Formula	Space group	Case	Theory	Remark	D(E) averaged from about 0.4 eV below to about 0.4 eV above E_F [states/eV per atom]
WMoSi4	P2_1/m	neutral V_{Si} defect (next to 3 Mo, 5 Si and 2 W), 24-atom cell	PBE	-	0.387
Ti2HfCN2	Immm	under -0.8% of biaxial strain in the (100) plane (on the ordered crystal's own axes)	LDA (VWN)	-	0.321
TaAl12	Im-3	-	PBE	doubtful	0.466
VMo3S8	Pm	-	rVV10	-	0.472
MoAlB	C2/c	Pb substituting for Al, 1 in 10	vdW-DF-C09	-	0.258
Ti2CN	R-3m	O substituting for N, 1 in 7	AM05	-	0.318
LiPd2Sb	Fm-3m	neutral Li-on-Pd antisite, 32-atom cell	PBEsol	-	0.428
Ti4AlC2As	P-6m2	neutral Al vacancy, 32-atom cell	r2SCAN	-	0.553
Hf4CN2	I4/mmm	neutral V_{Hf} defect (5-fold site), 35-atom cell	r2SCAN	-	0.384
ThNi2Ge2	I4/mmm	Sb_{Ge} defect, under +0.75% of biaxial strain in the (001) plane (on the ordered crystal's own axes), 10% Sb	r2SCAN	-	0.547
Be12Pt	I4/mmm	neutral V_{Be} defect (site 2 of 3), 52-atom cell	PBE	-	0.149
Li2AuGa	F-43m	Al_{Ga} defect, 1 in 8	r2SCAN	-	0.291